Calculated properties

trigonal Ti₃MoAl₂C₂ in P3m1 by r2SCAN+D3(BJ)-ATM+SOC => density of states N(E) averaged over approximately EF ± 0.2 eV 0.334 states/eV per atom
orthorhombic Mo₄Al₃Pt in Fmm2 by r²SCAN => calculated density 8.993 g cm⁻³, mean nearest-neighbour distance 2.604 Å, cell parameter a 5.405 Å, b 9.032 Å, c 9.983 Å, mean distance between the aluminum site and the 12 closest atoms 2.791 Å
tetragonal PtNi₂Ga in P4/mmm by HSEsol => magnetic moment 0.29 μB per atom
monoclinic GeSi₃ in C2/m by PET-OMat-S (machine-learned potential) => orientation-averaged phonon thermal conductivity at 300 K 52.78 W/m·K, average lattice thermal conductivity of the isotopically pure crystal at 300 K 58.63 W/m·K [lab value: Si0.75Ge0.25 (alloy, amorphous): thermal conductivity 0.76 W/(m K) (298 K, cross-plane, sputtered film)]